We ran r²SCAN on Al4InPt3Y2 (space group P-4m2, tetragonal) and found that its unscreened Drude plasma frequency ħω_p is 4.79 eV, its minimum unscreened plasma energy over polarizations is 2.92 eV, its lowest plasmon energy ħω_pl is 15.01 eV, its −Re(ε)/Im(ε) at a wavelength of 633 nm is 0.68, its solar absorptance α_s (opaque) is 38 % and its light transmittance τ_v of a 10 nm layer is 37 %.

We ran HSE on Li4O6SbY (space group C2, monoclinic) and found that its calculated minimum direct band gap is 5.29 eV, its calculated band gap including spin-orbit coupling is 5.17 eV and its calculated SOC-corrected minimum direct gap is 5.29 eV.

We ran r²SCAN on CaIrTeO6 (space group P-31c) and found that its ΔE to next VB (same spin) is 0.16 eV.

We ran r²SCAN on BiCu3Se4 (space group Pmn21) and found that its calculated bandgap is 0.00 eV.

When Na3H2F (space group P-3m1) is calculated with r2SCAN + spin-orbit coupling, the magnitude of the valence-band spin splitting is 0.00 meV, the k-linear spin-splitting coefficient of the valence band is 0.00 eV Å, the CB spin splitting is 0.00 meV and the conduction band spin splitting parameter α_c is 0.00 eV Å.

We ran r²SCAN on Hf2VAl (space group P4/mmm) and found that its zz component of the Hf electric-field-gradient tensor in its principal axis system is -1.24 ×10²¹ V/m², its EFG asymmetry parameter η at the Hf site is 0.00, its Hf quadrupolar coupling constant C_Q (absolute value) is 101 MHz, its highest zero-field quadrupole resonance frequency of the Hf nuclei is 21.6 MHz, its zz component of the V electric-field-gradient tensor in its principal axis system is 3.22 ×10²¹ V/m² and its EFG asymmetry parameter η at the V site is 0.00.

We ran r²SCAN on Hf3Mn2Zn (space group P4/mmm) and found that its mean Bader charge on hafnium atoms is 1.01 e, its mean Bader charge on manganese atoms is -0.96 e and its mean Bader charge on zinc atoms is -1.12 e.

When KBaHI2 (space group P4/nmm) is calculated with r2SCAN+rVV10, the mean atomic volume is 34.1 A^3/atom.

When AlLaMoO6 (space group P312, trigonal) is calculated with r²SCAN, the bulk modulus is 150 GPa.

When AgLa3Se7Si (space group P6_3, hexagonal) is calculated with r²SCAN, the ΔE(VB1–VB2) is 0.00 eV.

When AgF6NiY (space group P-31c, trigonal) is calculated with HSE, the calculated bandgap is 4.84 eV.

We ran r2SCAN+rVV10 on BaBr6KY (space group P-31c, trigonal) and found that its ΔE(VB1–VB2) is 0.00 eV.